Calculated properties

r2SCAN+U run on monoclinic CrLuO2 [P2/c, #13] finished: hole effective mass along [010] = 0.43 m0, hole effective mass mh* at 13° from [001] = 1.1 m0, hole effective mass at 13° from the a* axis = 3.2 m0